## MnCrMo2 (Fm-3m)
DFT-PBEsol results
incompressibility: 283 GPa